| Compound | Case | Functional | Remark | Bare-surface work function Φ_0 [eV] |
|---|---|---|---|---|
| clean Ir(111) | ordered monolayer of the sulfonic acid C12H26O3S (R-SO3H → RSO3* + ½ H2, R = dodecyl), surface density 5.24 molecules per nm², 1 in each cell | BEEF-vdW on rev-vdW-DF2 geometries | not checked against measurements | 5.72 |